Computed values

## trigonal TiSnS3Se in P3m1, no. 156
PET-OMat-S+D3(BJ) (machine-learned potential) results
formation energy: -0.9 eV/atom

## rhombohedral Ga3Al5As4Sb4 in R3m, no. 160, sulfur dopant on an antimony site (site 4 of 4), 1 in 12
HSE results
calculated widest gap near the Fermi level: 0.552 eV
calculated gap between filled and empty levels: 0.000 eV

## Mg4SnSb in P4/mmm, (101) surface, 3.9 Å film
r²SCAN results
mean distance to the nearest neighbour: 2.855 Å
distance between the film's outermost nuclei: 1.847 Å
shortest distance between two atoms: 2.825 Å

## monoclinic PdNiSn(001) slab in P21/m, no. 11, 12.4 Å film
SG4 results
calculated band gap: 0.0 eV

## Mg2IrInO6 in R3, neutral In-on-Ir antisite, 40-atom cell, from the pure elements
GGA-PBEsol results
remark: not the ground state
formation energy: -1.5 eV

## CrPt4PdP in P4/mmm, Ni substituting for Pt, 1 in 16
GGA-PBEsol results
lattice constant a: 3.878 Å
lattice constant c: 6.764 Å
mean distance from the doped site to its 2 nearest neighbours: 2.297 Å
change in volume per atom: -1.090 %

## cubic ScHfIrRh in F-43m, no. 216, ruthenium dopant on a rhodium site, 1 in 8
SOGGA results
remark: doubtful: it includes the strain energy of another functional's geometry
substitution energy: 0.4 eV

## tetragonal FeCoPd2 in I4/mmm, no. 139, neutral vacant iron site, 32-atom cell, from the pure elements
GGA-PBEsol results
formation energy: 1.7 eV

## cubic Li3NbO4 in I-43m, no. 217
RS-DDH results
calculated widest gap near the Fermi level: 6.442 eV
calculated gap between filled and empty levels: 6.442 eV

## Zr6AgIn in Pm-3, neutral Zr vacancy, 32-atom cell
r²SCAN results
density of states within about 0.4 eV of the Fermi level: 1.022 states/eV per atom

## rhombohedral LaYBi2 in R-3m, no. 166
DFT-LDA results
volume: 32 Å³/atom

## rhombohedral Sc3Rh4Ga in R-3m, no. 166, neutral vacant scandium site (8-fold site), 32-atom cell
r²SCAN results
mean outward shift of the defect site's first shell of neighbours: 0.023 Å
largest shift of a host atom: 0.105 Å

## tetragonal SrCu2SiS4(100) slab in I-42m, no. 121, 15.3 Å film
GGA-PBEsol results
ionization energy: 4.8 eV

## rhombohedral Pb3SnS4(10-10) slab in R-3m, no. 166, 3.6 Å film
r²SCAN results
ionization energy: 4.6 eV

## orthorhombic Hf2Cu2GeSiBiSb in I212121, no. 24
DFT-LDA results
remark: doubtful: it includes the strain energy of another functional's geometry
formation energy: -0.2 eV/atom

## tetragonal BaAg2GaGe(100) slab in P4/nmm, no. 129, 9.1 Å film
HSEsol results
remark: doubtful: it includes the strain energy of another functional's geometry
surface energy: 0.9 J/m2

## tetragonal PtAg5 in P4/mmm, no. 123
r²SCAN results
density of states within about 0.2 eV of the Fermi level: 0.311 states/eV per atom

## orthorhombic TaV4Ni in Cmmm, no. 65
DFT-LDA results
calculated band gap: 0.0 eV

## monoclinic RuCuZn2 in C2/m, no. 12, neutral interstitial oxygen, 36-atom cell, from the pure elements
r²SCAN results
formation energy: -0.4 eV

## orthorhombic LuCoH3(100) slab in Cmcm, no. 63, 5.3 Å film
r²SCAN results
work function: 3.0 eV

## monoclinic NiAu2Zn2 in C2/m, no. 12
r²SCAN results
calculated band gap: 0.0 eV

## ordered InSe0.5S0.5, neutral vacant selenium site in a sheet, 32-atom cell
HISS results
remark: doubtful
electron affinity: 4.4 eV

## ZrMoSi4C6 in Pmm2
r²SCAN results
density of states within about 0.4 eV of the Fermi level: 0.181 states/eV per atom

## Co2AgAl in P3m1
r2SCAN+rVV10 results
remark: doubtful: it includes the strain energy of another functional's geometry
formation energy: 0.1 eV/atom